Calculated properties

Y-substituted AlN in the layered hexagonal phase, kept flat, with Y at 33.3% cation-site occupancy, clamped to the wurtzite phase's (0001) plane at +2% biaxial strain, one quasi-random Al32Y16N48 cell by HSE06 on r2SCAN+rVV10 geometries (remark: not checked against measurements) -> energy relative to the wurtzite film 230.1 meV per formula unit
layered hexagonal (held flat) GaN with Mg on 8.33% of the cation sites and Ti on 8.33% of the cation sites, clamped to the wurtzite phase's (0001) plane at 0% biaxial strain, one quasi-random Ga40Mg4Ti4N48 cell by r²SCAN (remark: not checked against measurements) -> energy relative to the wurtzite film 454.3 meV per formula unit